Relaxed structures from a DFT study of Mo on Al's site at the antiphase boundary on (110) in RhAl (Pm-3m)

They can include metastable forms and reference structures, such as a clean host or a free molecule. Learned potentials proposed many of the starting structures, and made any amorphous part.

A guest at one site (Al65MoRh66), relaxed in r2SCAN:
132
Lattice="0 8.4251 0 -8.9361 0 0 -1.4894 0.828 23.3657" pbc="T T T"
Rh -8.933 1.666 0.918
Rh -5.955 1.666 0.918
Rh -2.975 1.665 0.918
Al -7.443 3.772 0.922
Al -4.465 3.772 0.921
Al -1.486 3.772 0.922
Rh -8.933 5.879 0.919
Rh -5.954 5.878 0.918
Rh -2.975 5.878 0.919
Al -7.443 7.984 0.921
Al -4.465 7.984 0.921
Al -1.486 7.984 0.922
Al -7.444 1.663 3.031
Al -4.465 1.663 3.027
Al -1.485 1.664 3.031
Rh -8.933 3.771 3.019
Rh -5.954 3.77 3.017
Rh -2.976 3.77 3.016
Al -7.444 5.875 3.032
Al -4.465 5.875 3.029
Al -1.486 5.875 3.032
Rh -8.933 7.982 3.02
Rh -5.955 7.982 3.016
Rh -2.975 7.982 3.016
Rh -8.934 1.661 5.116
Rh -5.953 1.66 5.111
Rh -2.978 1.66 5.111
Al -7.445 3.765 5.138
Al -4.465 3.765 5.136
Al -1.486 3.765 5.138
Rh -8.934 5.873 5.124
Rh -5.955 5.871 5.112
Rh -2.976 5.872 5.113
Al -7.444 7.978 5.137
Al -4.466 7.977 5.131
Al -1.487 7.978 5.137
Rh -8.934 3.738 7.206
Rh -5.955 3.756 7.195
Rh -2.977 3.755 7.196
Rh -8.934 7.987 7.203
Rh -5.952 7.964 7.191
Rh -2.979 7.965 7.191
Al -7.431 1.65 7.26
Al -4.465 1.647 7.267
Al -1.499 1.65 7.261
Al -7.445 5.857 7.268
Al -4.466 5.857 7.266
Al -1.485 5.857 7.267
Rh -8.931 1.591 9.335
Rh -5.954 1.579 9.299
Rh -2.973 1.577 9.301
Rh -8.933 5.793 9.3
Rh -5.949 5.789 9.306
Rh -2.98 5.787 9.304
Al -7.406 7.895 9.337
Al -1.526 7.893 9.337
Al -7.43 3.716 9.37
Al -4.467 3.692 9.378
Al -1.501 3.715 9.37
Al -4.467 7.911 9.376
Mo -8.939 8.828 11.538
Al -5.939 0.459 11.599
Al -2.992 0.458 11.602
Al -8.932 4.664 11.602
Al -5.926 4.664 11.603
Al -3.003 4.664 11.603
Rh -7.45 2.569 11.688
Rh -4.466 2.583 11.699
Rh -1.481 2.568 11.689
Rh -7.449 6.783 11.707
Rh -4.466 6.798 11.701
Rh -1.485 6.78 11.713
Al -8.933 2.519 13.741
Al -5.947 2.516 13.734
Al -2.983 2.516 13.734
Al -5.945 6.725 13.74
Al -2.986 6.725 13.742
Rh -7.435 4.621 13.78
Rh -4.464 4.618 13.803
Rh -1.493 4.618 13.783
Al -8.933 6.712 13.764
Rh -7.445 8.835 13.783
Rh -4.464 8.835 13.804
Rh -1.484 8.835 13.786
Rh -7.44 2.503 15.877
Rh -4.464 2.504 15.887
Rh -1.489 2.502 15.879
Al -8.932 4.608 15.854
Al -5.958 4.61 15.86
Al -2.972 4.609 15.86
Rh -7.44 6.716 15.884
Rh -4.465 6.712 15.887
Rh -1.489 6.716 15.885
Al -8.933 8.824 15.858
Al -5.949 8.822 15.869
Al -2.981 8.822 15.87
Al -8.933 2.501 17.965
Al -5.955 2.501 17.97
Al -2.975 2.501 17.97
Rh -7.444 4.605 17.978
Rh -4.465 4.605 17.98
Rh -1.486 4.605 17.978
Al -8.933 6.711 17.968
Al -5.954 6.712 17.972
Al -2.976 6.711 17.972
Rh -7.445 8.819 17.979
Rh -4.465 8.818 17.983
Rh -1.485 8.819 17.98
Rh -7.444 2.497 20.078
Rh -4.465 2.497 20.08
Rh -1.486 2.498 20.079
Al -8.933 4.604 20.075
Al -5.954 4.604 20.077
Al -2.976 4.604 20.076
Rh -7.444 6.71 20.079
Rh -4.465 6.71 20.08
Rh -1.486 6.71 20.079
Al -8.932 8.816 20.078
Al -5.955 8.817 20.077
Al -2.975 8.817 20.077
Al -8.932 2.496 22.182
Al -5.955 2.496 22.182
Al -2.975 2.496 22.182
Rh -7.444 4.602 22.181
Rh -4.464 4.602 22.182
Rh -1.486 4.603 22.181
Al -8.933 6.708 22.183
Al -5.955 6.708 22.183
Al -2.975 6.708 22.183
Rh -7.443 8.815 22.181
Rh -4.465 8.814 22.182
Rh -1.486 8.814 22.181

A guest at one site (Al65MoRh66), relaxed in r2SCAN:
132
Lattice="0 8.4251 0 -8.9361 0 0 -1.4894 0.828 23.3657" pbc="T T T"
Rh -8.933 1.666 0.921
Rh -5.954 1.666 0.92
Rh -2.975 1.666 0.921
Al -7.443 3.772 0.924
Al -4.465 3.772 0.924
Al -1.486 3.772 0.924
Rh -8.933 5.878 0.92
Rh -5.955 5.878 0.92
Rh -2.976 5.879 0.921
Al -7.443 7.984 0.925
Al -4.466 7.984 0.924
Al -1.487 7.984 0.924
Al -7.444 1.663 3.031
Al -4.466 1.663 3.031
Al -1.487 1.663 3.031
Rh -8.934 3.771 3.017
Rh -5.955 3.77 3.016
Rh -2.975 3.77 3.017
Al -7.444 5.876 3.032
Al -4.466 5.877 3.031
Al -1.487 5.876 3.032
Rh -8.934 7.983 3.017
Rh -5.955 7.984 3.017
Rh -2.975 7.983 3.017
Rh -8.934 1.66 5.113
Rh -5.956 1.661 5.111
Rh -2.976 1.661 5.111
Al -7.445 3.766 5.138
Al -4.466 3.767 5.134
Al -1.487 3.766 5.138
Rh -8.934 5.874 5.114
Rh -5.956 5.874 5.11
Rh -2.977 5.874 5.11
Al -7.445 7.978 5.139
Al -4.466 7.978 5.136
Al -1.486 7.978 5.14
Rh -8.935 3.753 7.196
Rh -5.955 3.757 7.189
Rh -2.978 3.756 7.189
Rh -8.935 7.968 7.202
Rh -5.954 7.968 7.192
Rh -2.979 7.968 7.192
Al -7.444 1.647 7.267
Al -1.487 1.647 7.268
Al -4.467 1.651 7.258
Al -7.444 5.861 7.265
Al -4.466 5.861 7.26
Al -1.486 5.861 7.266
Rh -8.934 1.581 9.306
Rh -5.952 1.581 9.292
Rh -2.978 1.581 9.291
Rh -8.932 5.787 9.303
Rh -5.952 5.792 9.294
Rh -2.978 5.791 9.295
Al -7.436 3.703 9.36
Al -4.468 3.695 9.372
Al -1.496 3.703 9.361
Al -7.438 7.91 9.374
Al -4.467 7.912 9.368
Al -1.495 7.909 9.374
Al -8.933 0.421 11.572
Al -5.937 0.448 11.582
Al -2.99 0.449 11.583
Al -8.932 4.691 11.584
Al -5.94 4.68 11.588
Al -2.988 4.679 11.589
Rh -7.417 2.571 11.675
Rh -4.468 2.586 11.695
Rh -1.511 2.573 11.676
Rh -7.434 6.794 11.702
Rh -4.466 6.795 11.687
Rh -1.498 6.794 11.703
Mo -8.931 2.513 13.673
Al -5.925 2.508 13.741
Al -3.005 2.508 13.739
Al -8.933 6.721 13.724
Al -5.933 6.723 13.726
Al -2.996 6.724 13.726
Rh -7.428 4.616 13.789
Rh -4.464 4.624 13.801
Rh -1.499 4.616 13.791
Rh -7.438 8.83 13.785
Rh -4.464 8.822 13.801
Rh -1.491 8.83 13.788
Rh -7.429 2.5 15.89
Rh -4.463 2.5 15.899
Rh -1.498 2.499 15.89
Al -8.932 4.61 15.87
Al -5.95 4.609 15.869
Al -2.978 4.608 15.869
Rh -7.438 6.712 15.873
Rh -4.463 6.711 15.891
Rh -1.489 6.712 15.874
Al -8.932 8.814 15.871
Al -5.95 8.817 15.866
Al -2.978 8.817 15.867
Al -8.932 2.498 17.974
Al -5.949 2.497 17.987
Al -2.979 2.497 17.987
Rh -7.442 4.604 17.985
Rh -4.465 4.607 17.986
Rh -1.487 4.604 17.985
Al -8.932 6.71 17.968
Al -5.959 6.711 17.973
Al -2.97 6.711 17.974
Rh -7.442 8.816 17.984
Rh -4.465 8.812 17.985
Rh -1.487 8.816 17.985
Rh -7.445 2.496 20.084
Rh -4.465 2.496 20.085
Rh -1.484 2.496 20.085
Al -8.933 4.604 20.081
Al -5.955 4.604 20.082
Al -2.975 4.604 20.083
Rh -7.444 6.709 20.083
Rh -4.465 6.708 20.082
Rh -1.486 6.709 20.083
Al -8.933 8.814 20.08
Al -5.955 8.814 20.082
Al -2.975 8.814 20.083
Al -8.932 2.495 22.188
Al -5.955 2.495 22.186
Al -2.975 2.495 22.187
Rh -7.444 4.602 22.184
Rh -4.465 4.601 22.186
Rh -1.486 4.601 22.185
Al -8.933 6.708 22.185
Al -5.954 6.707 22.185
Al -2.976 6.708 22.185
Rh -7.444 8.814 22.185
Rh -4.465 8.814 22.185
Rh -1.486 8.814 22.186

A guest at one site (Al65MoRh66, net moment 1.9 μB), relaxed in r2SCAN:
132
Lattice="0 8.4251 0 -8.9361 0 0 -1.4894 0.828 23.3657" pbc="T T T"
Rh -8.933 1.666 0.924
Rh -5.955 1.666 0.923
Rh -2.976 1.666 0.924
Al -7.444 3.772 0.928
Al -4.465 3.772 0.927
Al -1.487 3.772 0.927
Rh -8.933 5.878 0.924
Rh -5.955 5.878 0.924
Rh -2.976 5.878 0.924
Al -7.443 7.984 0.93
Al -4.466 7.984 0.929
Al -1.486 7.984 0.929
Al -7.444 1.664 3.034
Al -4.466 1.664 3.034
Al -1.487 1.664 3.034
Rh -8.934 3.771 3.019
Rh -5.955 3.771 3.02
Rh -2.976 3.771 3.02
Al -7.444 5.877 3.035
Al -4.466 5.876 3.035
Al -1.487 5.877 3.034
Rh -8.934 7.984 3.02
Rh -5.954 7.984 3.02
Rh -2.976 7.984 3.02
Rh -8.934 1.663 5.113
Rh -5.956 1.662 5.113
Rh -2.977 1.662 5.113
Al -7.445 3.767 5.141
Al -4.467 3.767 5.141
Al -1.487 3.767 5.142
Rh -8.935 5.874 5.113
Rh -5.956 5.875 5.114
Rh -2.977 5.875 5.113
Al -7.444 7.979 5.14
Al -4.466 7.979 5.14
Al -1.487 7.979 5.14
Rh -8.935 3.757 7.197
Rh -5.956 3.756 7.195
Rh -2.977 3.756 7.195
Rh -8.934 7.969 7.194
Rh -5.956 7.969 7.195
Rh -2.977 7.968 7.194
Al -4.466 1.65 7.262
Al -7.444 1.65 7.264
Al -1.486 1.65 7.263
Al -7.445 5.861 7.267
Al -4.466 5.861 7.265
Al -1.486 5.861 7.267
Rh -8.932 1.577 9.293
Rh -5.951 1.578 9.292
Rh -2.977 1.578 9.291
Rh -8.933 5.791 9.302
Rh -5.954 5.787 9.297
Rh -2.975 5.787 9.296
Al -7.446 3.699 9.38
Al -4.467 3.699 9.376
Al -1.486 3.698 9.38
Al -7.444 7.911 9.374
Al -4.467 7.906 9.371
Al -1.487 7.911 9.374
Al -8.933 0.462 11.585
Al -5.939 0.463 11.573
Al -2.989 0.463 11.574
Al -8.932 4.675 11.601
Al -5.958 4.676 11.595
Al -2.97 4.675 11.596
Rh -7.445 2.585 11.682
Rh -4.465 2.587 11.68
Rh -1.486 2.585 11.683
Rh -7.442 6.802 11.68
Rh -4.466 6.795 11.684
Rh -1.49 6.802 11.681
Al -8.933 2.515 13.714
Al -5.947 2.515 13.709
Al -2.982 2.515 13.71
Al -8.933 6.718 13.712
Al -5.947 6.716 13.712
Al -2.983 6.717 13.713
Rh -7.439 4.617 13.789
Rh -4.465 4.616 13.784
Rh -1.491 4.617 13.79
Rh -7.417 8.826 13.76
Rh -4.465 8.828 13.789
Rh -1.511 8.826 13.761
Mo -8.931 8.821 15.84
Rh -7.417 2.524 15.874
Rh -4.464 2.499 15.882
Rh -1.51 2.523 15.877
Al -8.933 4.605 15.854
Al -5.929 4.605 15.854
Al -2.999 4.606 15.853
Rh -7.421 6.683 15.873
Rh -4.464 6.709 15.883
Rh -1.507 6.685 15.876
Al -5.951 8.818 15.857
Al -2.978 8.817 15.856
Al -8.932 2.491 17.966
Al -5.95 2.498 17.976
Al -2.978 2.499 17.976
Rh -7.441 4.601 17.985
Rh -4.464 4.601 17.989
Rh -1.487 4.601 17.986
Al -8.932 6.711 17.967
Al -5.951 6.704 17.975
Al -2.977 6.704 17.976
Rh -7.418 8.812 18.01
Rh -4.463 8.813 17.989
Rh -1.51 8.813 18.011
Rh -7.443 2.495 20.089
Rh -4.465 2.498 20.086
Rh -1.487 2.495 20.09
Al -8.933 4.6 20.08
Al -5.96 4.601 20.085
Al -2.97 4.601 20.085
Rh -7.443 6.704 20.09
Rh -4.465 6.702 20.086
Rh -1.487 6.705 20.09
Al -8.932 8.813 20.088
Al -5.944 8.813 20.1
Al -2.985 8.813 20.1
Al -8.933 2.495 22.188
Al -5.955 2.495 22.189
Al -2.975 2.496 22.19
Rh -7.444 4.6 22.19
Rh -4.465 4.6 22.188
Rh -1.486 4.6 22.191
Al -8.933 6.705 22.188
Al -5.956 6.705 22.189
Al -2.975 6.705 22.19
Rh -7.445 8.813 22.191
Rh -4.464 8.813 22.192
Rh -1.485 8.813 22.192

A guest at one site (Al65MoRh66, net moment 2.5 μB), relaxed in r2SCAN:
132
Lattice="0 8.4251 0 -8.9361 0 0 -1.4894 0.828 23.3657" pbc="T T T"
Rh -8.934 1.668 0.933
Rh -5.954 1.668 0.932
Rh -2.976 1.67 0.928
Al -7.444 3.772 0.93
Al -4.471 3.772 0.934
Al -1.481 3.772 0.935
Rh -8.934 5.876 0.934
Rh -5.954 5.876 0.933
Rh -2.976 5.874 0.928
Al -7.443 7.984 0.939
Al -4.454 7.984 0.949
Al -1.497 7.984 0.95
Al -7.444 1.666 3.041
Al -4.467 1.666 3.042
Al -1.486 1.666 3.042
Rh -8.933 3.771 3.029
Rh -5.956 3.771 3.028
Rh -2.976 3.771 3.025
Al -7.444 5.876 3.041
Al -4.467 5.875 3.041
Al -1.486 5.875 3.042
Rh -8.932 7.984 3.03
Rh -5.955 7.984 3.029
Rh -2.976 7.984 3.03
Rh -8.934 1.662 5.121
Rh -5.956 1.662 5.12
Rh -2.977 1.662 5.12
Al -7.444 3.767 5.149
Al -4.466 3.767 5.148
Al -1.488 3.767 5.148
Rh -8.934 5.875 5.121
Rh -5.956 5.875 5.12
Rh -2.977 5.875 5.12
Al -7.444 7.979 5.151
Al -4.467 7.979 5.15
Al -1.486 7.979 5.15
Rh -8.935 3.756 7.202
Rh -5.956 3.756 7.202
Rh -2.977 3.757 7.202
Rh -8.934 7.969 7.203
Rh -5.954 7.969 7.203
Rh -2.976 7.969 7.203
Al -7.443 1.649 7.273
Al -4.466 1.65 7.272
Al -1.486 1.649 7.272
Al -7.443 5.862 7.273
Al -4.466 5.862 7.273
Al -1.486 5.862 7.272
Rh -8.933 1.576 9.302
Rh -5.954 1.577 9.302
Rh -2.975 1.576 9.302
Rh -8.932 5.788 9.301
Rh -5.953 5.789 9.303
Rh -2.973 5.788 9.303
Al -7.444 3.699 9.384
Al -4.466 3.699 9.385
Al -1.487 3.698 9.385
Al -7.444 7.91 9.384
Al -4.466 7.912 9.384
Al -1.487 7.911 9.385
Al -8.933 0.461 11.598
Al -5.954 0.462 11.598
Al -2.974 0.462 11.599
Al -8.933 4.675 11.602
Al -5.953 4.674 11.603
Al -2.976 4.674 11.603
Rh -7.446 2.584 11.685
Rh -4.466 2.585 11.685
Rh -1.488 2.585 11.685
Rh -7.444 6.797 11.685
Rh -4.466 6.797 11.683
Rh -1.488 6.797 11.686
Al -8.934 2.512 13.716
Al -5.955 2.513 13.714
Al -2.975 2.513 13.715
Al -8.933 6.721 13.715
Al -5.954 6.721 13.714
Al -2.975 6.721 13.714
Rh -7.443 4.616 13.784
Rh -4.464 4.617 13.788
Rh -1.484 4.616 13.785
Rh -7.444 8.829 13.782
Rh -4.465 8.829 13.779
Rh -1.485 8.829 13.783
Al -8.932 4.605 15.844
Al -5.959 4.606 15.839
Al -2.97 4.606 15.84
Al -8.933 8.818 15.834
Al -5.942 8.819 15.823
Al -2.987 8.819 15.824
Rh -7.442 2.499 15.865
Rh -4.464 2.501 15.87
Rh -1.486 2.5 15.867
Rh -7.442 6.709 15.865
Rh -4.464 6.707 15.87
Rh -1.486 6.709 15.866
Al -5.95 2.499 17.95
Rh -7.416 8.813 17.931
Rh -1.513 8.813 17.933
Al -8.933 2.492 17.96
Al -2.98 2.499 17.951
Rh -7.441 4.601 17.964
Rh -4.466 4.601 17.964
Rh -1.489 4.601 17.966
Al -8.933 6.711 17.96
Al -5.95 6.704 17.95
Al -2.98 6.705 17.951
Rh -4.466 8.813 17.97
Rh -7.415 2.531 20.073
Rh -4.465 2.494 20.077
Rh -1.515 2.53 20.077
Al -8.933 4.6 20.073
Al -5.93 4.6 20.073
Al -3 4.6 20.072
Rh -7.416 6.669 20.073
Rh -4.465 6.706 20.077
Rh -1.514 6.669 20.077
Mo -8.933 8.813 20.071
Al -5.963 8.813 20.074
Al -2.967 8.813 20.074
Al -8.933 2.487 22.18
Al -5.951 2.497 22.192
Al -2.978 2.497 22.192
Rh -7.442 4.6 22.193
Rh -4.464 4.6 22.193
Rh -1.488 4.6 22.194
Al -8.933 6.712 22.181
Al -5.951 6.703 22.192
Al -2.978 6.703 22.192
Rh -7.416 8.812 22.224
Rh -4.464 8.812 22.189
Rh -1.514 8.812 22.226

A guest at one site (Al65MoRh66, net moment 2.5 μB), relaxed in r2SCAN:
132
Lattice="0 8.4251 0 -8.9361 0 0 -1.4894 0.828 23.3657" pbc="T T T"
Rh -2.975 1.666 0.926
Al -7.444 3.767 0.923
Al -4.462 3.775 0.933
Al -1.489 3.775 0.934
Rh -8.935 5.878 0.933
Rh -5.952 5.878 0.931
Rh -2.975 5.879 0.931
Al -7.443 7.99 0.924
Al -4.462 7.982 0.934
Al -1.489 7.981 0.934
Rh -8.961 1.666 0.964
Rh -5.927 1.666 0.963
Al -7.444 1.665 3.05
Rh -8.934 3.774 3.033
Rh -5.954 3.774 3.032
Rh -2.976 3.775 3.028
Al -7.444 5.877 3.04
Al -4.471 5.877 3.045
Al -1.481 5.877 3.045
Rh -8.934 7.982 3.033
Rh -5.954 7.982 3.032
Rh -2.976 7.98 3.028
Al -4.454 1.664 3.06
Al -1.498 1.664 3.06
Rh -8.933 1.662 5.127
Rh -5.956 1.662 5.126
Rh -2.976 1.663 5.128
Rh -8.934 5.875 5.126
Rh -5.957 5.875 5.125
Rh -2.977 5.875 5.122
Al -7.444 3.769 5.151
Al -4.467 3.769 5.152
Al -1.486 3.769 5.152
Al -7.444 7.978 5.151
Al -4.467 7.978 5.152
Al -1.486 7.977 5.153
Rh -8.934 3.756 7.206
Rh -5.956 3.757 7.205
Rh -2.976 3.757 7.206
Rh -8.934 7.969 7.207
Rh -5.956 7.969 7.206
Rh -2.977 7.969 7.206
Al -7.443 1.649 7.279
Al -4.466 1.65 7.278
Al -1.486 1.649 7.279
Al -7.444 5.862 7.277
Al -4.465 5.862 7.276
Al -1.487 5.862 7.275
Rh -8.931 1.576 9.308
Rh -5.952 1.576 9.306
Rh -2.975 1.575 9.307
Rh -8.934 5.788 9.305
Rh -5.953 5.789 9.306
Rh -2.974 5.788 9.306
Al -7.444 3.699 9.388
Al -4.466 3.699 9.388
Al -1.487 3.698 9.389
Al -7.444 7.91 9.39
Al -4.467 7.911 9.389
Al -1.487 7.911 9.389
Al -8.933 0.461 11.607
Al -5.954 0.462 11.605
Al -2.975 0.46 11.606
Al -8.933 4.675 11.605
Al -5.954 4.674 11.605
Al -2.974 4.674 11.606
Rh -7.446 2.584 11.687
Rh -4.466 2.585 11.688
Rh -1.489 2.584 11.688
Rh -7.443 6.797 11.69
Rh -4.467 6.797 11.688
Rh -1.487 6.796 11.689
Al -8.934 2.51 13.715
Al -5.955 2.511 13.715
Al -2.975 2.51 13.717
Al -8.933 6.723 13.718
Al -5.953 6.723 13.719
Al -2.976 6.723 13.718
Rh -7.443 4.616 13.788
Rh -4.464 4.616 13.788
Rh -1.485 4.616 13.789
Rh -7.443 8.829 13.788
Rh -4.464 8.828 13.788
Rh -1.485 8.828 13.789
Al -8.933 4.607 15.843
Al -5.955 4.608 15.842
Al -2.974 4.607 15.842
Al -8.933 8.816 15.843
Al -5.955 8.816 15.842
Al -2.974 8.816 15.842
Rh -7.444 2.498 15.867
Rh -4.465 2.497 15.866
Rh -1.485 2.498 15.869
Rh -7.443 6.71 15.869
Rh -4.463 6.71 15.873
Rh -1.484 6.71 15.87
Al -8.933 2.495 17.945
Al -5.943 2.495 17.934
Al -2.986 2.496 17.935
Al -5.959 6.708 17.949
Al -2.97 6.708 17.95
Rh -7.443 4.603 17.961
Rh -4.465 4.605 17.967
Rh -1.487 4.603 17.963
Al -8.933 6.708 17.954
Rh -7.443 8.811 17.962
Rh -4.465 8.81 17.967
Rh -1.487 8.811 17.962
Rh -7.416 2.494 20.03
Rh -1.514 2.494 20.032
Rh -4.466 2.494 20.068
Al -8.933 4.595 20.071
Al -5.951 4.604 20.06
Al -2.979 4.603 20.061
Rh -7.442 6.706 20.062
Rh -4.466 6.706 20.063
Rh -1.489 6.706 20.064
Al -8.933 8.818 20.071
Al -5.951 8.81 20.06
Al -2.979 8.81 20.061
Mo -8.933 2.494 22.18
Al -5.964 2.494 22.18
Al -2.966 2.494 22.18
Rh -7.416 4.638 22.178
Rh -4.465 4.6 22.18
Rh -1.514 4.638 22.182
Al -8.933 6.706 22.18
Al -5.93 6.707 22.181
Al -3 6.706 22.18
Rh -7.416 8.775 22.179
Rh -4.465 8.813 22.18
Rh -1.514 8.775 22.182
